Computed values

| Compound | Space group | Case | Functional | Remark | Result |
|---|---|---|---|---|---|
| Cd₆S₅Se | P31m, No. 157 | - | PBEsol | - | elastic stiffness c13 43.73 GPa; elastic stiffness c33 92.60 GPa; elastic stiffness c44 14.64 GPa; Poisson's ratio (Voigt–Reuss–Hill average) 0.370; v_L (polycrystal) 4.048 km s⁻¹; v_t (polycrystal) 1.836 km s⁻¹ |
| InSc₂N₃ | P2₁/m, No. 11 | - | r2SCAN | - | G_VRH 130.3 GPa; Young's modulus (Voigt–Reuss–Hill average) 321.9 GPa; Poisson's ratio (Voigt–Reuss–Hill average) 0.235; v_L (polycrystal) 8.091 km s⁻¹; v_t (polycrystal) 4.760 km s⁻¹ |
| Ga₄Mg | I4/m, No. 87 | - | HSE06 | - | calculated band-gap energy 0.0 eV |
| Al₂BaSiSe₆ | P1, No. 1 | +1.2% biaxial strain in the (010) plane | MACE-MPA-0 (machine-learned potential) | without LO-TO splitting | highest-frequency Γ mode without LO–TO splitting 403 cm⁻¹ |
| Al₂Co₃Ti | P4/mmm, No. 123 | - | PBEsol+DMFT | - | largest local d moment surviving at long times in the paramagnet 0.297 μB; largest equal-time local magnetic moment of any d shell 1.593 μB; quasiparticle mass renormalization 1.545 |
| RuS₂ | P4₂/mnm, No. 136 | - | r2SCAN | - | minimum optical phonon frequency ω_min at the Γ point (imaginary modes negative) -32.45 cm⁻¹ |
| Ir4Bi4Se3S | R3 | - | PET-OMAD-S (machine-learned potential) | - | minimum optical phonon frequency ω_min at the Γ point (imaginary modes negative) 73.93 cm⁻¹ |
| Ta2Sn2S7Se | P3m1 | +1.5% uniaxial strain along [11-20], other dimensions held | rVV10 | - | minimum optical phonon frequency ω_min at the Γ point (imaginary modes negative) 17.09 cm⁻¹ |
| AlIn₄PAs₄ | Imm2, No. 44 | +2% uniaxial strain along [100] | r2SCAN+D4 | - | atomic volume 27 Å³/atom |
| MgCaSe₂ | Cmcm, No. 63 | - | TM | - | atomic volume 25 Å³/atom |
| Pd4Ni | I4/mmm | -2% uniaxial strain along [110] | PBEsol+DMFT | - | largest local d moment surviving at long times in the paramagnet 0.663 μB; largest equal-time local magnetic moment of any d shell 1.070 μB; quasiparticle mass renormalization 1.636 |
| Ga3Sb2 | P-3m1 | - | HSE06 | - | D(E) averaged from about 0.2 eV below to about 0.2 eV above E_F 0.318 states/eV per atom |
| TiScN | P3m1, No. 156 | - | HSE06 | - | minimum optical phonon frequency ω_min at the Γ point (imaginary modes negative) 228.9 cm⁻¹ |
| MoLa₆O₁₂ | R-3, No. 148 | +0.75% biaxial strain in the (10-10) plane | PBEsol | - | atomic volume 16 Å³/atom |
| Mn₂CaSi₂N | I4/mmm, No. 139 | - | MS2 | not the ground state | magnetic moment per atom 0.7 μB/atom |
| ordered Mg₀.₅Zn₀.₅Se | Pna2₁, No. 33 | - | HSE06 | - | v_t (polycrystal) 2.275 km s⁻¹; Debye temperature from elastic constants 260.4 K |